Q: What does PBE+U give for Ag5FeO8Si2 in C2?
A: The maximum spin magnetic moment on a single atom is 4.240 Bohr magnetons.

Q: What does GW (G₀W₀@PBE) give for Rb2Se in Fm-3m (same cell size and shape as Rb2S)?
A: The calculated smallest valence-to-conduction band gap at the same k-point is 4.118 eV.

Task: estimate the rSCAN result for HfN2Nb in P-6m2.
Answer: cell volume per atom 11.1 Å^3/atom

Task: estimate the LDA result for SnGe2SeTe2 in P3m1 (+1.5% biaxial strain in the (0001) plane, other dimensions held).
Answer: calculated smallest valence-to-conduction band gap at the same k-point 0.386 eV

Task: estimate the r2SCAN result for WC-type MoN in P-6m2.
Answer: lowest zone-centre optic mode frequency (negative when imaginary) 494.8 cm⁻¹

Q: What does PET-OMAD-S+D3(BJ) (machine-learned potential) give for SSe3W2 in P3m1?
A: The cell volume per atom is 18.2 Å^3/atom.

Q: What does LDA give for A15 AsV3 (+1.5% (110) biaxial strain)?
A: The strain energy is 7.022 meV atom⁻¹ and the average in-plane stress (σxx + σyy)/2 (tensile > 0) is 5.950 GPa.

Task: estimate the PBE+D3(BJ) result for As2STe2 in R3m.
Answer: cell volume per atom 24.1 Å^3/atom

Q: What does PBEsol give for Hg2STe2Zn in P3m1 (same cell size and shape as CdHg2STe2)?
A: The bulk modulus B is 34 GPa.

Q: What does PBE give for BaCrO2 in P4/mmm (-3% biaxial strain parallel to (001), zero out-of-plane strain)?
A: The average nearest-neighbor distance is 2.141 Å, the distance from barium to the closest atom in its first coordination shell is 2.757 Å and the distance from Ba to its farthest first-shell neighbor is 2.757 Å.

Q: What does LAK give for GeSi3Ti4 in P2/m?
A: The near-Fermi-level density of states (DOS, window half-width ≈ 0.2 eV) is 0.465 states/eV per atom.

Q: What does PBEsol give for B6La in Pm-3m?
A: The a-axis lattice constant is 4.131 Å, the crystal density is 4.798 g/cc and the average nearest-neighbor distance is 1.848 Å.
When it is measured, a = 4.157 Å (single crystal, possible B vacancies, X-ray diffraction) and the density is 4.76 g/cm³ (cubic, 298 K).

Q: What does PBEsol give for CrN2Nb in Pmm2 (-1.2% uniaxial deformation along [001])?
A: The cell volume per atom is 9.2 Å^3/atom.

Q: What does r2SCAN give for Sr2HfZrO6 in Fm-3m (at 3 GPa)?
A: The calculated band gap is 4.11 eV.

Task: estimate the SevenNet-l3i5 (machine-learned potential) result for O6RuSnSr2 in I4/m (remark: not the ground state).
Answer: cell volume per atom 13.2 Å^3/atom

Q: What does PBE give for AsCs3 in Fm-3m?
A: The hole effective mass (harmonic mean over directions) is 0.795 m_0.